{"formula": "(110)-oriented Hf2FeIn surface", "sg": "P4/mmm", "case": "8.6 Å thin film", "xc": "WC", "density of states within about 0.2 eV of the Fermi level [states/eV per atom]": 0.892}
{"formula": "Ti3TaMn2", "case": "(101) surface slab, thickness: approx. 11 Å, indexing: ordered cell, substitution: Cu for outermost Mn", "xc": "r²SCAN", "density of states within about 0.2 eV of the Fermi level [states/eV per atom]": 0.930}
{"formula": "(110)-oriented MoMnFeAl surface", "sg": "F-43m", "case": "4.1 Å thin film", "xc": "rMS-RPBEl", "remark": "doubtful", "density of states within about 0.2 eV of the Fermi level [states/eV per atom]": 0.470, "spin polarisation near the Fermi level [%]": -10.10, "largest spin moment on one atom [μB]": 3.039}
{"formula": "CrCo4", "sg": "I4/m", "case": "(001) surface, 5.2 Å film", "xc": "GGA-PBEsol", "remark": "doubtful", "density of states within about 0.2 eV of the Fermi level [states/eV per atom]": 1.728, "spin polarisation near the Fermi level [%]": -59.08, "largest spin moment on one atom [μB]": 2.695}
{"formula": "(100)-oriented tetragonal perovskite SrNbO3 surface", "sg": "I4/mcm", "case": "8.5 Å thin film", "xc": "GGA-PBEsol", "density of states within about 0.2 eV of the Fermi level [states/eV per atom]": 0.389}
{"formula": "Sr2CuO2ClBr", "sg": "I4mm", "case": "(100) surface, 9.8 Å film", "xc": "vdW-DF3-opt2", "density of states within about 0.2 eV of the Fermi level [states/eV per atom]": 0.323}
{"formula": "CuZn2Al", "sg": "I4/mmm", "case": "(100) surface, 5.6 Å film", "xc": "v2-sregTM", "remark": "doubtful", "density of states within about 0.2 eV of the Fermi level [states/eV per atom]": 0.350}
{"formula": "(10-11)-oriented LaV6Sn6 surface", "sg": "P6/mmm", "case": "8.4 Å thin film", "xc": "r²SCAN", "density of states within about 0.2 eV of the Fermi level [states/eV per atom]": 0.678}